First-principles data

* Y-doped Σ9 (114)[11̄0] symmetric tilt grain boundary in bcc Mo, solute on the Mo site 1.3 Å away from the interface plane, boundary area of 0.84 nm² per solute atom: r²SCAN (remark: this method missed its lab check) energy change on moving the solute from a substitutional site in bulk Mo to the segregation site -1.25 eV